DFT results

r2SCAN+rVV10 gives La$_{4}$Bi$_{2}$N (space group I4/mmm) a principal component of the electric field gradient at the bismuth site of -10.5 ×10²¹ V/m², an asymmetry parameter η of the Bi EFG tensor of 0.00, an absolute value of the nuclear quadrupole coupling constant of bismuth of 108 MHz, a maximum bismuth nuclear quadrupole resonance (NQR) frequency of 17.9 MHz, a principal component of the electric field gradient at the nitrogen site of 4.51 ×10²¹ V/m² and an asymmetry parameter η of the N EFG tensor of 0.00.

r2SCAN predicts that LaRhPO (space group P4/nmm) has a P 3p orbital occupancy per atom of 3.5, an occupied P 3p band center relative to the Fermi level of -4.56 eV, an O 2p orbital occupancy per atom of 4.7 and an occupied O 2p band center relative to the Fermi level of -4.23 eV.

r2SCAN+rVV10 predicts that AgPbOBr (space group P4/nmm) has a ρ of 6.46 g/cm3.

r2SCAN predicts that V$_{2}$CrB$_{2}$ (space group P4/mbm) has a Drude plasma frequency of 2.99 eV, a root mean square (RMS) electron velocity on the Fermi surface of 3.41 ×10⁵ m/s, a product of electrical resistivity ρ and carrier mean free path λ of 20.5 ×10⁻¹⁶ Ω m², a minimum plasma frequency of 2.93 eV, a max. plasma freq. of 3.11 eV and a ρ × λ (best axis) of 18.9 ×10⁻¹⁶ Ω m².

r2SCAN gives K3Mg2CdF9 (space group P-3m1) a theoretical bandgap energy of 6.32 eV.

r2SCAN+rVV10 predicts that Y$_{5}$Sb$_{4}$Te (space group I4/mmm) has an average net Bader charge per Y atom of 1.73 e, an average net Bader charge per Sb atom of -1.79 e and an average net Bader charge per Te atom of -1.49 e.

r2SCAN+rVV10 gives SrGdAgTe3 (space group Cmcm) an average net Bader charge per Ag atom of -0.03 e, an average net Bader charge per Sr atom of 1.51 e, an average net Bader charge per Gd atom of 1.75 e and an average net Bader charge per Te atom of -1.08 e.

r2SCAN+rVV10 shifted to the HSE06 gap predicts that MoSeS (space group P$\bar{6}$m2) has a theoretical absorption edge offset above E$_{g}$ of 0.84 eV, an optical absorption edge at 10 μm⁻¹ (direct transitions only) of 2.07 eV, an α$_{dir}$(589 nm) of 13 per μm and a theoretical maximum power conversion efficiency of a 0.5 μm thick solar cell from direct absorption of 13.0 %.

r2SCAN+rVV10 gives KAlBr$_{4}$ (space group Pnna) an enthalpy of formation of -1.57 eV/atom.

r2SCAN predicts that Li$_{4}$Mg$_{2}$HgGa (space group P$\bar{4}$m2) has an absolute value of the nuclear quadrupole coupling constant of gallium of 6.36 MHz and a maximum gallium nuclear quadrupole resonance (NQR) frequency of 3.18 MHz.

r2SCAN shifted to the HSE06 gap+SOC predicts that NpO$_{3}$F$_{2}$ (space group C2/m) has a theoretical absorption edge offset above E$_{g}$ of 0.00 eV, an optical absorption edge at 10 μm⁻¹ (direct transitions only) of 2.30 eV and a theoretical maximum power conversion efficiency of a 0.5 μm thick solar cell from direct absorption of 24.0 %.

r2SCAN predicts that Sc5RuZn4 (space group P4/mmm) has a worst-axis ρ$_{0λ}$ of 13.7 ×10⁻¹⁶ Ω m².

r2SCAN predicts that NiNb3S6 (space group P6322) has a ħω_p (intraband, unscreened) of 1.77 eV, a lowest bulk plasmon energy of 21.83 eV, a solar energy absorption of an opaque layer of 65 %, a luminous transmittance of a 10 nm thick film of 42 % and an average imaginary part of the interband relative permittivity (800–2500 nm) of 10.

r2SCAN predicts that Cu$_{2}$MnSnSe$_{3}$S (space group Cm) has a principal component of the electric field gradient at the copper site of -1.46 ×10²¹ V/m², an asymmetry parameter η of the Cu EFG tensor of 0.43, an absolute value of the nuclear quadrupole coupling constant of copper of 7.77 MHz, a maximum copper nuclear quadrupole resonance (NQR) frequency of 4.00 MHz, a principal component of the electric field gradient at the manganese site of -1.52 ×10²¹ V/m² and an asymmetry parameter η of the Mn EFG tensor of 0.25.

r2SCAN predicts that LaNiRhSnAs (space group P4/nmm) has a Rh 4d orbital occupancy per atom of 8.4, an occupied Rh 4d band center relative to the Fermi level of -2.42 eV, a Sn 5s orbital occupancy per atom of 1.3, an occupied Sn 5s band center relative to the Fermi level of -7.90 eV, a Sn 5p orbital occupancy per atom of 2.7 and an occupied Sn 5p band center relative to the Fermi level of -2.89 eV.

HSE06 gives Ba2LaSnSe5 (space group Cmc21) a theoretical SOC-corrected band gap of 0.00 eV.

r2SCAN predicts that Na$_{4}$MnSn$_{3}$S$_{8}$ (space group R$\bar{3}$m) has an enthalpy of formation of -0.93 eV/atom.

r2SCAN gives Hf2InC MAX phase (space group P63/mmc) a C 2p orbital occupancy per atom of 3.3 and an occupied C 2p band center relative to the Fermi level of -3.63 eV.

r2SCAN gives Ti2AgGa3 (space group Imm2) a spectral position of the reflectivity minimum of 420 nm and a R$_{min}$ at the reflectivity dip of 44 %.

HSE06 predicts that Mg$_{2}$Nb$_{2}$O$_{7}$ (space group C2/m) has a theoretical minimum direct band gap of 5.14 eV and a theoretical SOC-corrected band gap of 4.98 eV.

r2SCAN gives Ti3GaC (space group Pmmm) a magnetization M of 0.00 μB/atom.

r2SCAN gives Cs$_{2}$(H$_{3}$PO$_{4}$)(SeO$_{4}$) (space group P2$_{1}$/c) an average net Bader charge per Cs atom of 0.92 e, an average net Bader charge per H atom of 0.67 e, an average net Bader charge per P atom of 3.87 e, an average net Bader charge per Se atom of 2.95 e and an average net Bader charge per O atom of -1.33 e.

r2SCAN predicts that PtCu$_{2}$Zn$_{5}$ (space group I4/mmm) has a ratio of absorption cross-section to particle volume for a small sphere suspended in water at wavelengths of 400 to 700 nm of 23 μm²/μm³ and a ratio of absorption cross-section to particle volume for a small sphere suspended in water at wavelengths of 700 to 1350 nm of 1.8 μm²/μm³.

r2SCAN+rVV10 gives In$_{4}$Sb$_{3}$Se (space group I$\bar{4}$2m) a Drude plasma frequency of 2.88 eV, a root mean square (RMS) electron velocity on the Fermi surface of 6.55 ×10⁵ m/s, a product of electrical resistivity ρ and carrier mean free path λ of 39.5 ×10⁻¹⁶ Ω m², a minimum plasma frequency of 2.34 eV, a max. plasma freq. of 3.12 eV and a ρ × λ (best axis) of 34.7 ×10⁻¹⁶ Ω m².

r2SCAN+rVV10 predicts that Li$_{2}$TlPdBr$_{6}$ (space group P$\bar{1}$) has a magnetization M of 0.00 μB/atom.

r2SCAN predicts that AgAuZn (space group P6$_{3}$/mmc) has a principal component of the electric field gradient at the silver site of -3.04 ×10²¹ V/m², an asymmetry parameter η of the Ag EFG tensor of 0.00, a principal component of the electric field gradient at the zinc site of 3.38 ×10²¹ V/m², an asymmetry parameter η of the Zn EFG tensor of 0.00, an absolute value of the nuclear quadrupole coupling constant of zinc of 9.97 MHz and a maximum zinc nuclear quadrupole resonance (NQR) frequency of 2.99 MHz.

HSE06 predicts that Cs$_{2}$TlInBr$_{6}$ (space group Fm$\bar{3}$m) has a theoretical minimum direct band gap of 3.05 eV, a theoretical SOC-corrected band gap of 2.18 eV and a theoretical smallest direct gap including spin–orbit coupling (SOC) of 2.97 eV.

r2SCAN+rVV10 gives CsMgInAs$_{2}$ (space group C2/m) a Cs 5p orbital occupancy per atom of 6.0, an occupied Cs 5p band center relative to the valence band maximum of -8.87 eV, an In 5s orbital occupancy per atom of 1.1, an occupied In 5s band center relative to the valence band maximum of -5.67 eV, an In 5p orbital occupancy per atom of 1.8 and an As 4s orbital occupancy per atom of 1.7.

r2SCAN gives ScO (space group P6$_{3}$/m) a ratio of absorption cross-section to particle volume for a small sphere suspended in water at wavelengths of 400 to 700 nm of 27 μm²/μm³ and a ratio of absorption cross-section to particle volume for a small sphere suspended in water at wavelengths of 700 to 1350 nm of 11 μm²/μm³.

HSE06+SOC predicts that GeAs$_{2}$Te$_{4}$ (space group R$\bar{3}$m) has a conduction-band effective mass of 0.16 m_e.

r2SCAN+rVV10 predicts that La$_{6}$As$_{3}$P$_{2}$Se (space group C2/m) (remark: metallic, and in good metals electrons carry most of the heat) has a Pugh's ratio B/G of 1.66, a compressional wave velocity of 4.84 km/s, a S-wave velocity V$_{S}$ of 2.80 km/s, a mean acoustic wave velocity of 3.11 km/s, a θ$_{Debye}$ of 303 K and a minimum phonon thermal conductivity of 0.62 W/(m·K).

HSE06 gives Li$_{3}$AsO$_{4}$ (space group Pmn2$_{1}$) a theoretical bandgap energy of 6.51 eV.